DFT results

La<sub>2</sub>Pt<sub>3</sub>Zn<sub>4</sub>In in P-4m2, neutral In<sub>Zn</sub> (site 2 of 3), 30-atom cell by r2SCAN meta-GGA -> average displacement of first-nearest-neighbor atoms away from the defect site 0.062 Å, maximum change in position of a host atom 0.107 Å
Pt<sub>2</sub>CuZn in R-3m by MACE-MPA-0 (machine-learned potential) -> heat of formation -0.30 eV atom⁻¹